Formula & Space group & System & Method & Remark & Result & measured \\
\hline
Ba$_{2}$CuSe$_{3}$ & P$\bar{6}$, no. 174 & at 3 GPa & PET-MAD-S 1.6 (machine-learned potential) & - & volume 35.2 Å³ per atom & - \\
rutile TiO$_{2}$ & - & uniaxial strain ε = -1% along [100] & DFT (PBEsol) & - & ε(0) 396.9 & unstrained TiO2 (rutile, P42/mnm): static permittivity = 90 (microwave substrate) \\
Ba3ZnP2Se & P4/mmm & on the lattice of Ba3ZnP2S & DFT (PBE) & - & mean NN distance 2.777 Å; ⟨d⟩ from the Se site to its 6 NNs 3.254 Å & - \\
cubic SrHfO$_{3}$ & Pm$\bar{3}$m, no. 221 & - & DFT (PBEsol) & - & E − E(I4/mcm) 32.33 meV/atom & - \\
ordered Hf$_{0.25}$Ti$_{0.75}$Si & Pm, no. 6 & - & revPBE & - & volume 15.8 Å³ per atom & - \\
BaPd$_{2}$Sb$_{2}$ & P4/mmm, no. 123 & under biaxial strain of +2% in the (001) plane, other dimensions fixed & CHGNet 0.3.0 (machine-learned potential) & without LO-TO splitting & top zone-centre optical mode 170 cm⁻¹ & - \\
Ag$_{5}$CuSn$_{2}$ & Pm, no. 6 & (001) biaxial strain, ε = +0.8% & DFT (PBEsol) & - & electronic DOS in a window of about ±0.2 eV centered on the Fermi energy 0.276 states/eV per atom; total energy per atom referenced to zero strain 0.753 meV/atom; mean in-plane stress (negative in compression) 0.795 GPa & - \\
CoNiGeSi & Pmm2, no. 25 & - & DFT (PBE) & - & volume 12.3 Å³ per atom & - \\